DFT results

According to DFT-PBEsol, O4 Ra3 Sr1 (Cmmm) has a formation energy of -2.43 eV per atom.
According to DFT-PBEsol, Au1 Ga1 Sn1 (F-43m) has a formation energy of -0.18 eV per atom.
At the SevenNet-l3i5 (machine-learned potential) level, Au2ZrCl6 (P-3m1) (remark: doubtful: it relaxed to a cell whose proportions differ from the given one's by over 8%) shows a formation energy of -0.95 eV per atom.
At the DFT-PBEsol level, LaScAs (P4/nmm) shows a formation energy of -1.04 eV per atom.